First-principles data

At the r2SCAN on HSE06 geometries level, substitutional Mn (Mn(Si)) in c-elemental silicon (charge +1, spin 1, about Td symmetry, nucleus: Si with 4 Si at 2.36 Å, 7.69 Å from the atom with the most spin, mean of 12 alike) (remark: may be spin-contaminated) shows a net spin on the atom (in its Voronoi cell) of -0.010 electrons.